C$_2$H$_4$* → CH$_2$CH* + H* on Ru(10$\bar{1}$5) / harmonic transition-state theory on rev-vdW-DF2 (remark: this method missed its lab check on barriers) / log10(k$_f$/s⁻¹) at 200 °C: 8.8 / log10(k$_f$/s⁻¹) at 300 °C: 9.6 / log10(k$_f$/s⁻¹) at 400 °C: 10.1 / log10 of the reverse reaction rate per site in s⁻¹ at unit coverages and 300 °C: 7.4 / log10 of the reaction probability per gas-surface collision at 300 °C: 0.0
SiHOC(CH$_3$)(CHC(CH$_3$)(O))* → acac* + SiH* on the Si-terminated IrSi(011) surface (b < a < c), acac: acetylacetonate / harmonic transition-state theory on r²SCAN+rVV10//rev-vdW-DF2 (remark: the same calculation in rev-vdW-DF2 missed its lab check on barriers; a much lower path may exist) / log10(k$_f$/s⁻¹) at 200 °C: -1.1 / log10(k$_f$/s⁻¹) at 300 °C: 1.7 / log10(k$_f$/s⁻¹) at 400 °C: 3.6 / log10 of the reverse reaction rate per site in s⁻¹ at unit coverages and 300 °C: 8.6
reaction Mo((CH3)3CN)2(N(CH3)2)2* → Mo(CH3C(CH2)(CH3)N)((CH3)3CN)(N(CH3)2)2* + H* on Mo(321) / harmonic transition-state theory on rev-vdW-DF2 (remark: this method missed its lab check on barriers) / log10(k$_f$/s⁻¹) at 200 °C: 8.6 / log10(k$_f$/s⁻¹) at 300 °C: 9.3 / log10(k$_f$/s⁻¹) at 400 °C: 9.9 / log10 of the reverse reaction rate per site in s⁻¹ at unit coverages and 300 °C: -1.0 / log10 of the reaction probability per gas-surface collision at 300 °C: 0.0
reaction Co(EtCp)* + H* → Co* + EtCpH* on Si-terminated CoSi2(111), EtCpH: 1-ethylcyclopentadiene / harmonic transition-state theory on RPBE//rev-vdW-DF2 (remark: the saddle is only one stage's, and another may be higher; DFT didn't follow the whole path; the saddle is mainly another motion than the bond's breaking) / log10 of the forward rate constant in s⁻¹ at 200 °C, per site at unit coverages: -5.6 / log10 of the forward rate constant in s⁻¹ at 300 °C, per site at unit coverages: -2.3 / log10 of the forward rate constant in s⁻¹ at 400 °C, per site at unit coverages: 0.0 / log10 of the reverse reaction rate per site in s⁻¹ at unit coverages and 300 °C: 10.6
O-precovered Rh(111) (9.9 × 10¹⁴ O cm⁻²): N$_2$* → 2 N*, 1.01 nm² cell / harmonic transition-state theory on r²SCAN+rVV10//rev-vdW-DF2 (remark: the same calculation in rev-vdW-DF2 missed its lab check on clean surfaces' barriers; the barrier may be too high, as the path starts above the reactants' lowest state; the layer rearranges into a higher form than its reference, and a lower one may exist; the search may have missed a lower arrangement of the layer; the slab's lower magnetic state isn't used) / log10(k$_f$/s⁻¹) at 200 °C: -29.5 / log10(k$_f$/s⁻¹) at 300 °C: -22.8 / log10(k$_f$/s⁻¹) at 400 °C: -18.0 / common logarithm of the reaction probability per surface collision from the gas phase at 300 °C, layer blocking not included: -34.6
the reaction CH2OH* → HCHO* + H* on Ni/Si-terminated NiSi(010) (axes b < a < c) / harmonic transition-state theory on RPBE//rev-vdW-DF2 / log10(k$_f$/s⁻¹) at 200 °C: 10.4 / log10(k$_f$/s⁻¹) at 300 °C: 10.8 / log10(k$_f$/s⁻¹) at 400 °C: 11.2 / log10 of the reverse reaction rate per site in s⁻¹ at unit coverages and 300 °C: 2.4
NH$_3$* + F* → NH$_2$* + HF* on Co(0001) / harmonic transition-state theory on optB88-vdW//rev-vdW-DF2 (remark: the same calculation in rev-vdW-DF2 missed its lab check on barriers) / log10 of the forward rate constant in s⁻¹ at 200 °C, per site at unit coverages: 4.5 / log10 of the forward rate constant in s⁻¹ at 300 °C, per site at unit coverages: 5.8 / log10 of the forward rate constant in s⁻¹ at 400 °C, per site at unit coverages: 6.8 / log10 of the reverse reaction rate per site in s⁻¹ at unit coverages and 300 °C: 11.3
the reaction CH3C(CH3)N* → CH3C(CH2)N* + H* on Si-terminated Mo3Si(110) / harmonic transition-state theory on optB88-vdW//rev-vdW-DF2 (remark: the same calculation in rev-vdW-DF2 missed its lab check on barriers) / log10(k$_f$/s⁻¹) at 200 °C: 2.4 / log10(k$_f$/s⁻¹) at 300 °C: 4.1 / log10(k$_f$/s⁻¹) at 400 °C: 5.3 / log10 of the reverse reaction rate per site in s⁻¹ at unit coverages and 300 °C: 7.7